DFT results

We ran DFT (PBEsol) on a neutral Cu monovacancy (16-fold site) in Cu5Sn in F-43m, #216 (24-atom cell) and found that its mean density of states in a window of roughly ±0.4 eV centred on EF is 0.404 states/eV per atom.
When Ag-site Pd in Ag2Au in I4/mmm, #139 (1 in 18) is calculated with DFT (r2SCAN) (remark: doubtful), the mean density of states in a window of roughly ±0.4 eV centred on EF is 0.241 states/eV per atom.
When ordered TaW0.75Mo0.25 in Pmmm, #47 is calculated with DFT (PBEsol), the mean density of states in a window of roughly ±0.4 eV centred on EF is 0.763 states/eV per atom.
When PbVO3 in P4mm is calculated with TPSS, the mean density of states in a window of roughly ±0.4 eV centred on EF is 0.202 states/eV per atom, the spin polarisation near the Fermi level is 94.41 % and the highest spin moment of any atom is 0.954 μ_B.
We ran r2SCAN+SOC on Sr substituting for Ba in BaMg2AuAg in I4mm (1 in 5) and found that its mean density of states in a window of roughly ±0.4 eV centred on EF is 0.489 states/eV per atom.
When Al6Ge2Pd in P31m, #157 is calculated with WC, the mean density of states in a window of roughly ±0.4 eV centred on EF is 0.326 states/eV per atom.
When a neutral Pt monovacancy in Ir5PtW2 in Amm2, #38 (32-atom cell) is calculated with hybrid DFT (HSE06), the mean density of states in a window of roughly ±0.4 eV centred on EF is 0.441 states/eV per atom.
When Ir-site vanadium (site 1 of 2) in IrTa in Pmma, #51 (1 in 12) is calculated with HSE03, the mean density of states in a window of roughly ±0.4 eV centred on EF is 0.655 states/eV per atom.
We ran DFT (PBEsol) on Fe-site Ru in FeGa2Ni in P4/mmm, #123 (1 in 8) (remark: doubtful) and found that its mean density of states in a window of roughly ±0.4 eV centred on EF is 0.455 states/eV per atom, its spin polarisation near the Fermi level is -2.38 %, its cell spin magnetic moment is 0.433 μ_B and its highest spin moment of any atom is 1.314 μ_B.
We ran DFT (r2SCAN) on O-site Se (site 1 of 4) in BaNb7O9 in P4/mmm, #123 (1 in 18) and found that its mean density of states in a window of roughly ±0.4 eV centred on EF is 0.229 states/eV per atom.
When Au4InSb3 in Cmmm is calculated with SOGGA, the mean density of states in a window of roughly ±0.4 eV centred on EF is 0.430 states/eV per atom.
We ran DFT-LDA on S substituting for Te (site 4 of 4) in PtPd3Te8 in P-3m1 (12.5% S) and found that its mean density of states in a window of roughly ±0.4 eV centred on EF is 0.448 states/eV per atom.
When neutral interstitial Pd in Au3Ga4PdY2 in P-4m2, #115 (30-atom cell) is calculated with DFT (r2SCAN), the mean density of states in a window of roughly ±0.4 eV centred on EF is 0.418 states/eV per atom.
When a neutral Ni antisite on the Ru site in Ge2LaNiRu in I-4m2, #119 (25-atom cell) is calculated with r2SCAN+rVV10, the mean density of states in a window of roughly ±0.4 eV centred on EF is 0.631 states/eV per atom.
We ran DFT (PBEsol) on CaMnFeSi2 in I-4m2 and found that its mean density of states in a window of roughly ±0.4 eV centred on EF is 0.632 states/eV per atom, its spin polarisation near the Fermi level is -29.23 % and its highest spin moment of any atom is 1.961 μ_B.
When a neutral Ag monovacancy in Ag2Ca3Zn in Cmmm, #65 (24-atom cell) is calculated with DFT (r2SCAN), the mean density of states in a window of roughly ±0.4 eV centred on EF is 0.694 states/eV per atom.
We ran DFT (PBEsol) on Mg4IrPdIn2 in P-6m2 and found that its mean density of states in a window of roughly ±0.4 eV centred on EF is 0.441 states/eV per atom.
When B4NbTi2 in Immm, #71 is calculated with hybrid DFT (HSE06), the mean density of states in a window of roughly ±0.4 eV centred on EF is 0.213 states/eV per atom.
We ran MS1 on a neutral Hf monovacancy (site 2 of 2) in Hf2N4NbTi in I-4m2, #119 (32-atom cell) and found that its mean density of states in a window of roughly ±0.4 eV centred on EF is 0.339 states/eV per atom.
When FeInMn7Nb3 in P3m1, #156 is calculated with HISS, the mean density of states in a window of roughly ±0.4 eV centred on EF is 0.450 states/eV per atom.
When PdSr6Zn in P-31c, #163 is calculated with hybrid DFT (HSE06), the mean density of states in a window of roughly ±0.4 eV centred on EF is 0.770 states/eV per atom.
When ordered Mg0.5Zn0.5Au in Immm, #71 is calculated with DFT (PBEsol), the mean density of states in a window of roughly ±0.4 eV centred on EF is 0.242 states/eV per atom.
We ran OFR2 on F5SrZn in C2/c, #15 (remark: doubtful: the average over energy may be far from the value at the Fermi level itself, and can even change the other way) and found that its mean density of states in a window of roughly ±0.4 eV centred on EF is 0.665 states/eV per atom.
When ordered Ta0.5Nb0.5WCo3Ni3 in Imm2, #44 is calculated with DFT (r2SCAN), the mean density of states in a window of roughly ±0.4 eV centred on EF is 0.680 states/eV per atom and the E_mix (ref. TaWCo3Ni3 and NbWCo3Ni3, both Amm2) is -0.026 meV atom⁻¹.
When Zr-site Hf in AlScZr2 in P4/mmm, #123 (6.25% Hf) is calculated with HSE12, the mean density of states in a window of roughly ±0.4 eV centred on EF is 0.811 states/eV per atom.
We ran DFT (r2SCAN) on Co3FePd in Cmcm, #63 and found that its mean density of states in a window of roughly ±0.4 eV centred on EF is 0.802 states/eV per atom, its spin polarisation near the Fermi level is -66.76 % and its highest spin moment of any atom is 3.019 μ_B.
When AuCu6Mn in P-6m2, #187 is calculated with BEEF-vdW (remark: not the ground state), the mean density of states in a window of roughly ±0.4 eV centred on EF is 0.446 states/eV per atom, the spin polarisation near the Fermi level is -28.28 % and the highest spin moment of any atom is 3.774 μ_B.
When P-site Si in BaNbO8P2 in P-3m1, #164 (1 in 6) is calculated with HISS, the mean density of states in a window of roughly ±0.4 eV centred on EF is 0.189 states/eV per atom.
When Ge2Si7Sn3 in Cm, #8 is calculated with AM05, the mean density of states in a window of roughly ±0.4 eV centred on EF is 0.114 states/eV per atom.
We ran hybrid DFT (HSE06) on Mg3Pd4Sb in R-3m and found that its mean density of states in a window of roughly ±0.4 eV centred on EF is 0.223 states/eV per atom.
We ran DFT (r2SCAN) on CoFe5Ni4 in P4/mmm, #123 and found that its mean density of states in a window of roughly ±0.4 eV centred on EF is 0.677 states/eV per atom, its spin polarisation near the Fermi level is -61.59 % and its highest spin moment of any atom is 2.957 μ_B.
When Ag-site Li in AgAu4 in I4/mmm, #139 (1 in 5) is calculated with r2SCAN+SOC, the mean density of states in a window of roughly ±0.4 eV centred on EF is 0.249 states/eV per atom.